When substitutional Al on an In site with added H near the amorphous Al2O3/amorphous In3GaZn2O8 interface (2.3 Å into the a-In3GaZn2O8 from interface 1) is calculated with DFT-HSE06 (remark: one site in one model; one charge is only metastable; the glass itself may hold the carrier; this method missed its lab check), the ε(+1/-1) − E_VBM, a-In3GaZn2O8 is 3.16 eV and the ε(0/-1) − E_VBM, a-In3GaZn2O8 is 2.40 eV.